First-principles data

We ran DFT-r2SCAN on TaS2 (R-3m, No. 166) and found that its density of states within about 0.4 eV of the Fermi level is 0.433 states/eV per atom.

We ran AM05 on a vanadium-for-Ag substitution in delafossite AgAlO2 (R-3m, No. 166) (1 in 7) (remark: doubtful: the moment doesn't fit the electron count, so bands are partly filled on this k-mesh) and found that its net spin moment of the cell is 3.85 μB and its largest spin moment on one atom is 2.477 μB.

We ran DFT-PBEsol on antifluorite Li2S (Fm-3m, No. 225) and found that its lattice constant a is 5.655 Å, its density is 1.688 g/cm³, its mean distance to the nearest neighbour is 2.449 Å and its shortest distance between two atoms is 2.449 Å. Experiment gives it a = 5.708 Å (antifluorite) and a density of 1.66 g/cm³ (given as specific gravity).

When a B-for-O substitution (next to 1 Ru) in Ba3Ru2BiO9 (P-3m1, No. 164) (1 in 18) is calculated with WC (remark: doubtful: it includes the strain energy of another functional's geometry), the substitution energy is 5.38 eV.

When LaNiO6I (P312) is calculated with r²SCAN+rVV10 (remark: doubtful), the hole mass (harmonic mean over directions) is 4.038 m_e.

We ran DFT-r2SCAN on a N-for-O substitution (site 4 of 4) in K2H2Co3V2O10 (C2/m, No. 12) (1 in 20) and found that its density of states within about 0.4 eV of the Fermi level is 0.131 states/eV per atom, its spin polarisation near the Fermi level is -94.56 %, its net spin moment of the cell is 19 μB and its largest spin moment on one atom is 2.734 μB.

We ran DFT-PBEsol on ordered KNi2Te1.5Se0.5 (Amm2, No. 38) (remark: doubtful: the cell and its end members may not have kept one structure) and found that its energy of mixing from KNi2Te2 and KNi2Se2 in the I4/mmm structure is 1.039 meV/atom.

When ordered Zr0.5Ti0.5AuIn2 (Cmmm, No. 65) is calculated with vdW-DF2, the density of states within about 0.4 eV of the Fermi level is 0.512 states/eV per atom.